First-principles data

| crystal | symmetry | functional | V/N [Å3/atom] |
|---|---|---|---|
| Zn₆SSe₅ | R3, rhombohedral | DFT (PBEsol) | 21.8 |
| TiSn₂Se₃Te₃ | P3m1, trigonal | optB88-vdW | 28.4 |